Task: estimate the WC result for ordered Mg$_{0.5}$Zn$_{0.5}$Se (space group #31).
Answer: harmonic average of the effective mass of holes over crystal directions 0.372 m0, polycrystalline shear modulus in the Voigt-Reuss-Hill approximation 18.05 GPa and Hill-averaged Young's modulus 48.83 GPa